DFT results

When Cd4Te3Se (P-43m) is calculated with optB88-vdW, the arithmetic mean of the Voigt and Reuss shear moduli is 12.62 GPa, the Young's modulus (Voigt–Reuss–Hill average) is 34.20 GPa, the highest Γ-point phonon frequency of the simulation cell is 156.0 cm-1, the mixing energy relative to CdTe and CdSe in the F-43m structure is 9.000 meV atom⁻¹, the Poisson's ratio (Voigt–Reuss–Hill average) is 0.355 and the longitudinal sound speed in the polycrystalline material is 3.215 km s⁻¹.

We ran GFN1-xTB (tight binding) on Sn2PbSiGe4 (Pm) and found that its arithmetic mean of the Voigt and Reuss shear moduli is 21.76 GPa, its Young's modulus (Voigt–Reuss–Hill average) is 58.32 GPa, its highest Γ-point phonon frequency of the simulation cell is 342.3 cm-1, its Poisson's ratio (Voigt–Reuss–Hill average) is 0.340, its longitudinal sound speed in the polycrystalline material is 3.965 km s⁻¹ and its transverse elastic wave velocity in the polycrystal is 1.952 km s⁻¹.

We ran GGA-PBE on Cs2PtCl3Br3 (R3m) and found that its arithmetic mean of the Voigt and Reuss shear moduli is 4.61 GPa, its Young's modulus (Voigt–Reuss–Hill average) is 11.66 GPa, its elastic modulus C11 is 14.82 GPa, its elastic modulus C12 is 5.26 GPa, its elastic modulus C13 is 4.80 GPa and its elastic modulus C33 is 15.14 GPa.

We ran MACE-MPA-0 (machine-learned potential) on Zr3NbMoWN6 (Cm) and found that its arithmetic mean of the Voigt and Reuss shear moduli is 105.2 GPa, its Young's modulus (Voigt–Reuss–Hill average) is 280.0 GPa, its highest Γ-point phonon frequency of the simulation cell is 518.9 cm-1, its mixing energy relative to Zr3NbMo2N6 and Zr3NbW2N6 in the Cm structure is 7.887 meV atom⁻¹, its Poisson's ratio (Voigt–Reuss–Hill average) is 0.330 and its longitudinal sound speed in the polycrystalline material is 6.891 km s⁻¹.

We ran PET-MAD-S 1.6 (machine-learned potential) on diamond-cubic Ge and found that its arithmetic mean of the Voigt and Reuss shear moduli is 35.90 GPa, its Young's modulus (Voigt–Reuss–Hill average) is 89.74 GPa, its elastic modulus C11 is 95.18 GPa, its elastic modulus C12 is 42.14 GPa, its elastic modulus C44 is 43.97 GPa and its Poisson's ratio (Voigt–Reuss–Hill average) is 0.250. As measured, it has a shear modulus of 56.46 GPa, a Young's modulus of 132 GPa, a C11 of 128.53 GPa (single crystal, 293 K, high purity), a C12 of 47.7 GPa (diamond, single crystal), a C44 of 67.1 GPa (diamond structure) and a Poisson's ratio of 0.27 (diamond, 300 K).

We ran SevenNet-0+D3(BJ) (machine-learned potential) on YSc3In4Al4N12 (P3m1) and found that its arithmetic mean of the Voigt and Reuss shear moduli is 77.74 GPa, its Young's modulus (Voigt–Reuss–Hill average) is 203.8 GPa, its elastic modulus C11 is 279.8 GPa, its elastic modulus C12 is 138.8 GPa, its elastic modulus C13 is 107.2 GPa and its elastic modulus C33 is 350.4 GPa.

When In3P2As (I-4m2) is calculated with GGA-PBE, the arithmetic mean of the Voigt and Reuss shear moduli is 29.53 GPa, the Young's modulus (Voigt–Reuss–Hill average) is 75.50 GPa, the elastic modulus C11 is 102.6 GPa, the elastic modulus C12 is 24.03 GPa, the elastic modulus C13 is 43.70 GPa and the elastic modulus C33 is 82.62 GPa.

When TaNbCTe (Imm2) is calculated with PET-MAD-S 1.6 (machine-learned potential), the arithmetic mean of the Voigt and Reuss shear moduli is 89.43 GPa, the Young's modulus (Voigt–Reuss–Hill average) is 222.7 GPa, the Poisson's ratio (Voigt–Reuss–Hill average) is 0.245, the longitudinal sound speed in the polycrystalline material is 5.053 km s⁻¹, the transverse elastic wave velocity in the polycrystal is 2.937 km s⁻¹ and the Debye temperature (elastic) is 380.7 K.